ScZn4Al (C2/m) / r2SCAN / mean Bader basin volume V_Bader of Sc 11.2 Å3 / mean Bader basin volume V_Bader of Zn 17.2 Å3 / mean Bader basin volume V_Bader of Al 14.8 Å3